Calculated properties

PBEsol at r2SCAN's lattice predicts that the complex formed by a substitutional Ge dopant and an interstitial Li atom (Ge_{Si}–Li_{i}) in Si-I (defect charge +1, point group C3v) has a defect bond length d_Li-Ge from a single-k-point calculation in the 64-site supercell of 2.439 Å.